Simulation summary

hydrogen-passivated Si(100)-2×1 surface with one H bonded to each dimer Si atom, reaction Si-H* + SiH3Me → Si-SiH2Me* + H2 (ligand exchange on a hydrogen-ended surface), 1.18 nm² supercell / transition-state theory on HSE06-D3(BJ)//r2SCAN+rVV10 (remark: not checked against measurements; a lower path may exist) / log10 of the first-order rate constant in s⁻¹ for barrier crossing from the adsorbed state at 300 °C -9.0 / log10 of the first-order rate constant in s⁻¹ for barrier crossing from the adsorbed state at 400 °C -6.0
monoclinic ZrO₂, complex formed by Hf at the Zr position and La at the Zr position, q = -1 / DFT (r2SCAN) (remark: such values missed their lab check) / initial-state O 1s core-level binding energy shift relative to the pristine crystal for an atom 1.0 Å from the defect center -0.34 eV / initial-state O 1s core-level binding energy shift relative to the pristine crystal for an atom 2.1 Å from the defect center -0.13 eV / initial-state O 1s core-level binding energy shift relative to the pristine crystal for an atom 2.4 Å from the defect center -0.15 eV / initial-state O 1s core-level binding energy shift relative to the pristine crystal for an atom 2.5 Å from the defect center -0.39 eV / initial-state O 1s core-level binding energy shift relative to the pristine crystal for an atom 2.8 Å from the defect center -0.19 eV / initial-state O 1s BE shift vs. the perfect crystal (avg. of 2 atoms, 3.0 Å from defect center) -0.23 eV
8-formula-unit CaTiO₃ perovskite supercell with 4 Ba substituted for Ca and 4 Zr for Ti, one special quasirandom structure, stress-free, space group P1 / r2SCAN+rVV10 (remark: not checked against measurements) / O character of the VBM 0.97 / Ti contribution to the conduction band minimum 0.82 / Zr contribution to the conduction band minimum 0.09 / O contribution to the conduction band minimum 0.06
the reaction chd* → cyclo[CH2CHCHCHCHCH]* + H* on Ru(0001) precovered with 4.9 C2H5 per nm², 1.02 nm² cell, chd: 1,3-cyclohexadiene / harmonic transition-state theory on optB88-vdW//rev-vdW-DF2 (remark: the same calculation in rev-vdW-DF2 missed its lab check on clean surfaces' barriers; the layer has a lower arrangement that the search missed; the layer rearranges into a higher form than its reference, and a lower one may exist; the search may have missed a lower arrangement of the layer; may be too fast, as any rise to the separated fragments isn't counted) / log10 of the forward rate coefficient in s⁻¹ at 200 °C 9.6 / log10 of the forward rate coefficient in s⁻¹ at 300 °C 10.3 / log10 of the forward rate coefficient in s⁻¹ at 400 °C 10.7
AlNi (No. 221), suspended 1.92 nm diameter [111]-oriented nanowire, longitudinal transport at 300 K, one 122-atom Al₆₁Ni₆₁ unit per period / PBEsol on rescaled r2SCAN geometries (remark: not checked against measurements) / G_ball (ΔE_F = -0.2 eV) 27.7 G₀ / G_ball (ΔE_F = -0.1 eV) 24.6 G₀ / G_ball (ΔE_F = +0.1 eV) 28.9 G₀ / G_ball (ΔE_F = +0.2 eV) 29.5 G₀
AlN, complex formed by Hf at the Al position and Hf at the Al position, charge -1, spin 1/2, about Cs symmetry, nucleus: Al with 4 N at 1.86 to 1.90 Å, 3.14 Å from the atom with the most spin, mean of 2 alike / r2SCAN on HSE06 geometries / quadrupole coupling constant C_Q(²⁷Al) 1.15 MHz / spin-up minus spin-down electron count in the atom's Voronoi cell 0.003 electrons
layered hexagonal Al₀.₆₇Sc₀.₃₃N alloyed with Y (16.7% of the cation sublattice), flat layers imposed, in-plane lattice fixed to that of wurtzite (0001) at +3% biaxial strain, one Al₂₄Sc₁₆Y₈N₄₈ special quasirandom structure / r2SCAN+rVV10 / effective number of nearest neighbors of Al 4.0 / mean bond distance of Al to its bonded neighbours 1.962 Å / effective number of nearest neighbors of Sc 4.7 / mean bond distance of Sc to its bonded neighbours 2.128 Å / effective number of nearest neighbors of Y 4.8 / mean bond distance of Y to its bonded neighbours 2.245 Å
4H-SiC, complex formed by B at the Si position and vanadium at the Si position, 4H polytype, charge -1, spin 1/2, on the hexagonal site of Si and the quasi-cubic site of Si, about C1 symmetry, nucleus: V with 4 C at 1.95 to 2.02 Å, part of the defect and with the most spin / PBEsol on HSE06 geometries / spin-up minus spin-down electron count in the atom's Voronoi cell 0.902 electrons
the reaction Si2H6* → 2 SiH3* on Si-terminated tetragonal MoSi2(112) precovered with 2.4 (CH3)3CN per nm², 1.65 nm² cell / r2SCAN+rVV10//rev-vdW-DF2 (remark: the same calculation in rev-vdW-DF2 missed its lab check on clean surfaces' barriers) / E_TS − E_IS, with the adsorbed reactant as initial state 1.25 eV / reverse activation energy relative to the separately adsorbed products 2.11 eV / saddle-point energy with respect to the gaseous reactant 0.91 eV
the reaction Nb(CH3)3Cl2* → Nb(CH3)2Cl2* + CH3* on Si-terminated NbSi2(10-12) precovered with 7.8 Cl per nm², 1.53 nm² cell / rev-vdW-DF2 (remark: this method missed its lab check on clean surfaces' barriers; the layer has a lower arrangement that the search missed; the surface itself rearranges; any barrier to entering the layer is left out; DFT didn't follow the whole path) / saddle-point energy with respect to the gaseous reactant 0.09 eV
Pd in place of one Si atom 3.0 Å below the Si-terminated NiSi2(111) surface / rev-vdW-DF2 (remark: this method missed its lab check on pure metals) / Pd_Si defect formation energy with chemical potentials from solid Pd and solid Si -0.40 eV / ΔE_seg (this site minus the equivalent site at 4.6 Å depth) 0.19 eV
amorphous In-Zn oxide (In:Zn = 2:1), In atom (bonded to 6 O; 3.62 Å from the defect) at interstitial H (charge -1; as H on metal; nearest metals In at 1.8 Å, In at 2.0 Å, Zn at 2.9 Å, Zn at 3.1 Å and In at 3.4 Å) / DFT (r2SCAN) (remark: not checked against measurements; a learned potential made the glass; usually not the lowest form at this charge; without the cell's charged background, about 0.2 eV higher per unit of positive charge; with the core hole its sign may differ) / initial-state In 1s core-level binding energy shift relative to the In average in the defect-free film -0.71 eV / initial-state In 1s core-level shift (CLS) from the same atom's binding energy in the pristine structure -0.01 eV
Al₃InAs₄ (No. 215), Ba at the In position, ordered alloy / DFT (r2SCAN) / Bader charge of the Ba atom in charge state +1 1.28 e / Bader charge of the Ba atom in charge state -1 1.29 e
interstitial H near the interface of amorphous Al2O3 on monolayer WSe2, 0.4 Å into the monolayer WSe2 from interface 2, bonded to 1 O at charge +1, bonded to 1 Al at charge -1 / TASK (remark: one site in one model; shallow levels aren't counted; includes a wider rearrangement of the stack; its depth differs with its charge) / thermodynamically stable charge state for a Fermi energy at the VBM of single-layer WSe₂ 1 e / energetically most favourable defect charge with the Fermi level at the CB edge of a single WSe₂ layer -1 e
non-crystalline Ga₂O₃, Ga atom (with a share of the trapped electrons; neighbours O at 1.88, 1.88 and 1.97 Å; nearest metal Ga at 2.45 Å; 3.74 Å from the defect) at interstitial H (charge -1; as a hydroxyl; nearest metals Ga at 2.3 Å, Ga at 2.5 Å, Ga at 2.7 Å, Ga at 2.8 Å and Ga at 3.0 Å) / DFT (r2SCAN) (remark: a learned potential made the glass; metals trap two of the electrons; includes a lasting rearrangement of the glass) / number of s electrons gained within the atom's sphere on introducing the defect 0.09
the reaction 3 Pt(s) + Al(CH3)3(g) → Pt3Al(s) + 3/4 C(s) + 9/4 CH4(g) / rev-vdW-DF2 (remark: this method missed its lab check, putting depositions too far uphill) / reaction energy from total electronic energies -4.06 eV / ΔG at 200 °C with each gas at 1 bar -4.38 eV / ΔG at 300 °C with each gas at 1 bar -4.45 eV / ΔG at 400 °C with each gas at 1 bar -4.52 eV
anatase TiO₂ (No. 141), Cr at the Ti position, charge +1, spin 1/2, about Cs symmetry, nucleus: Ti with 6 O at 1.87 to 2.02 Å, 3.0 Å from the atom with the most spin, mean of 2 alike / DD-PBE0 on HSE06 geometries / spin-up minus spin-down electron count in the atom's Voronoi cell 0.008 electrons
CF₃C(O)₂CC(CF₃)O* → CC(CF₃)O* + CF₃C(O)O* on Ir(100) / harmonic transition-state theory on rev-vdW-DF2 (remark: this method missed its lab check on barriers) / log10 of the forward rate coefficient in s⁻¹ at 200 °C 8.8 / log10 of the forward rate coefficient in s⁻¹ at 300 °C 9.6 / log10 of the forward rate coefficient in s⁻¹ at 400 °C 10.2 / 300 °C reverse rate constant per site at unit coverages, log10(k/s⁻¹) 2.1
bond scission in SiHI* yielding SiI* + H* on Si-terminated HfSi(210) (axes chosen so that b < c < a) / r2SCAN+rVV10//rev-vdW-DF2 (remark: not checked against measurements) / Δ_rE for separately adsorbed species 0.30 eV
antimonselite (Sb₂Se₃), Mo at an interstitial site / DD-RSH-CAM (remark: a lower state may be missing; less sure for a partly filled d or f shell; a charge may not be stable; an unsure finite-size correction; this method missed its lab check) / (3+/5+) level relative to the valence band maximum 0.09 eV / (3+/5+) level's depth below the conduction band minimum 1.29 eV
Rh(acac)(CO)₂/O₃/H₂ thermal ALD process for Rh on Rh(211), doses: 10 Pa for 2 s then 100 Pa for 10 s then 100 Pa for 10 s, with 5 s purges, acac: acetylacetonate / a mean-field microkinetic model on RPBE//rev-vdW-DF2 (worse than guessing on published processes) (remark: this model missed its lab check; every site acts as a step edge in the model; the precursor already loosens a ligand as it lands; the model has no sink for the precursor's carbon, so any that stays limits growth; saturation is unsure, as dense layers rebuild the surface; no growth of Rh; that may be false, as this functional puts deposition too far uphill; the outcome rests on a by-product's vapour pressure, which is very unsure) / net GPC (Rh, 400 °C) -0.089 atoms/nm²
low-cristobalite SiO₂(101) with surface fluorine at an areal density of 4.9 nm⁻², Cl atom (bonded to Ta; Cl-Ta 2.32 Å; one of 4 alike) of intact adsorbed TaCl5, surface concentration Γ = 0.61 nm⁻² / HSE06 ΔSCF on r2SCAN+rVV10 geometries (remark: not checked against measurements) / Cl 2p3/2 chemical shift referenced to gas-phase TaCl₅, mean of 5 Cl bonded to Ta -0.91 eV
bare Ta(110), reaction GaMe3 → GaMe2* + Me* (dissociative adsorption), 1.23 nm² cell / transition-state theory on r2SCAN+rVV10 (remark: this method missed its lab check on barriers) / log₁₀ of the first-order rate constant for reaction from the adsorbed state, in s⁻¹, at 100 °C 11.6 / log₁₀ of the first-order rate constant for reaction from the adsorbed state, in s⁻¹, at 200 °C 11.9 / log₁₀ of the first-order rate constant for reaction from the adsorbed state, in s⁻¹, at 300 °C 12.0 / log₁₀ of the first-order rate constant for reaction from the adsorbed state, in s⁻¹, at 400 °C 12.1
ZnGaInO₄ (No. 10), complex formed by Li at the Zn position and N at the O position, cations ordered, O site, first shell of 2 Ga + 2 Zn with mean distance 2.03 Å, m_tot = 1 μB at q = +3 and 2 μB at q = +2, metastable (not lowest-energy) state at q = +3 / DD-r2SCAN (remark: it has rearranged away from the named sites; one charge is never the lowest (negative U); from an extrapolated curve; such values missed their lab check) / reorganization energy in charge state +3, from the optimized geometry of charge state +2 1.25 eV / S (q = +3, from the q = +2 geometry) 35
acid hydrolysis of the Ge–O bond in Ge(OH)₃-OSiH₃ (a cluster model of SiGe oxide) with aqueous H₃O⁺, associative pathway, 4 additional explicit waters, etchant concentration 1 mol/L / LC-ωPBE-D3(BJ)/SMD//B3LYP-D4 (remark: this method missed its lab check; probably too high, as the hydronium must stay beside the bond) / Gibbs energy change ΔG for forming the prereaction complex from the separated reactants at 25 °C 24.7 kJ mol⁻¹ / ΔG‡(TS1) vs. separated reactants (Ge–O formation, 25 °C) 46.3 kJ mol⁻¹ / ΔG of the first intermediate (adduct) vs. separated reactants at 25 °C 45.7 kJ mol⁻¹ / ΔG(separated reactants → TS2) at 25 °C (H transfer) 54.4 kJ mol⁻¹ / free energy of intermediate 2 (an adduct) with respect to the isolated reactants at 25 °C 49.8 kJ mol⁻¹ / relative Gibbs energy of intermediate 3 (adduct, 25 °C, separated reactants = 0) 58.0 kJ mol⁻¹
Mo(110) with no preadsorbed species, band of the antisymmetric Mo-N stretch of N bonded to C and three Mo (the higher in wavenumber of 2 such; one mode per cell) at the reacting site after the step NMe2* → NMe* + CH3* (earlier: NMe2 is adsorbed alone), cell area 1.1 nm² / r2SCAN+rVV10 (remark: not checked against measurements; the product may have lower forms) / IR band intensity per simulation cell (electric field along the surface normal) 0.1 km/mol
shorted PbTiO₃-based FeCAP (P4mm phase, (001) orientation) with Ir(001) electrodes, 16-cation-plane film, TiO₂-terminated at the bottom and PbO-terminated at the top, Ir (fcc) strained to the film in-plane lattice, sharp interfaces, single domain, polarization up, toward the top electrode / r2SCAN+rVV10 (remark: not checked against measurements) / out-of-plane polarisation at the film centre normalised to the bulk value 105 %
AlRu (No. 221), Y at the Ru position / DFT (r2SCAN) / partial charge on yttrium from Bader analysis 1.35 e / local magnetic moment on Y 0 Bohr magnetons / V_rel 14.7 Å^3 / shortest yttrium-aluminum distance 2.83 Å / shortest yttrium-ruthenium distance 2.90 Å
bare monoclinic HfO2(001), surface O atom (bonded to 2 Hf, and to Ta of the adsorbate; 0.2 Å above the adsorbate-free surface's top heavy atom; one of 2 alike) beside reacted TaCl5 (split into Cl4Ta (on Hf and O) and Cl (on Hf)), coverage 0.95 per nm² / r2SCAN+rVV10 (remark: the surface is metastable, as it has a lower form; other products may be lower) / length of the shortest oxygen–hafnium bond 2.13 Å / maximum bond distance r_max(O–Hf) 2.15 Å / d(O–Ta_ads) 2.03 Å
amorphous Ga-Zn oxide (Ga:Zn = 2:1), Zn atom (bonded to 4 O; 2.69 Å from the defect) at interstitial H (charge -1; as a hydroxyl; nearest metals Ga at 2.4 Å, Zn at 2.7 Å, Ga at 2.8 Å, Ga at 3.0 Å and Ga at 3.0 Å) / LAK on r2SCAN geometries (remark: such values missed their lab check; a learned potential made the glass; metals trap two of the electrons) / ⁶⁷Zn NMR quadrupolar coupling parameter C_Q 22.8 MHz
alpha-Al₂O₃ (No. 167), complex formed by Y at the Al position and an O vacancy, charge +2, atom: Y with 8 O at 2.08 to 3.03 Å, part of the defect / DFT (r2SCAN) / ground-state Bader charge of Y 2.19 e
gallium zinc oxide (amorphous, 1 Ga per 5 Zn), O atom (bonded to 4 Zn at 1.91 to 2.12 Å), defect-free, melt-quenched sample 4 / LAK on r2SCAN geometries (remark: such values missed their lab check; a learned potential made the glass; the sign means little, as η is near 1) / ¹⁷O quadrupolar coupling constant C_Q -1.56 MHz